Computed values

formula	symmetry	system	theory	remark	result
MgTiN2	Pnma	V substituting for Ti, 25% V	PBEsol	doubtful: the moment doesn't fit the electron count, so bands are partly filled on this k-mesh	net spin moment of the cell 0.754 μB; largest spin moment on one atom 0.492 μB
orthorhombic Cd1 Na4 S4 Zn1	I222, orthorhombic	(001) face, 5.4 Å film	r2SCAN	-	surface energy 0.3 J/m2
tetragonal Hf1 N1	I4/mmm, tetragonal	neutral missing N atom, under +0.75% of biaxial strain in the (001) plane, 32-atom cell, N-rich	PBE	doubtful	formation energy 2.9 eV
alpha-RbC2N3	-	neutral missing Rb atom, 24-atom cell, from the pure elements	PET-OMat-S (machine-learned potential)	-	formation energy 3.6 eV
trigonal ordered Sc0.5Al0.5N	P3m1, trigonal	(11-20) face, 6.7 Å film	PBE	-	electron affinity 2.2 eV
monoclinic Bi1 Ge2 Sb1 Se1 Te4	Cm, monoclinic	-	LDA	-	volume 30 Å³/atom
hexagonal C1 Ge1 Si2	P63mc, hexagonal	neutral missing Si atom (4-fold site), 32-atom cell, from the pure elements	PET-OMAD-S (machine-learned potential)	-	formation energy 0.0 eV
rhombohedral Al1 Cu1	R-3m, rhombohedral	substitutional Pt impurity at the Cu site, 1 in 16	PBEsol	-	lattice constant a 2.755 Å; lattice constant c 12.23 Å; mean distance from the doped site to its 12 nearest neighbours 2.694 Å; change in volume per atom 0.456 %
rhombohedral Pb1 Se2 Sn1	R-3m, rhombohedral	(11-20) face, 8.5 Å film	PBEsol	-	mean distance to the nearest neighbour 2.786 Å; distance between the film's outermost nuclei 6.352 Å; shortest distance between two atoms 2.753 Å
Bi1 S1 Sb3 Se1 Te4	-	2D form	MACE-MPA-0+D3(BJ) (machine-learned potential)	-	energy of mixing from BiSb3Se2Te4 and BiSb3S2Te4 as such sheets 0.697 meV/atom
Ti2GaSi	-	(010) film, about 10 Å thick (on the ordered crystal's own axes)	MS2	doubtful: a missing or small moment may come from starting with too little spin, or none	work function 4.3 eV
orthorhombic As1 Au1 K2	Cmcm, orthorhombic	-	PBEsol	-	density 5.044 g/cm³; mean distance to the nearest neighbour 2.919 Å; lattice constant a 9.915 Å; lattice constant b 7.546 Å; lattice constant c 6.162 Å; mean distance from Au to its 2 nearest neighbours 2.494 Å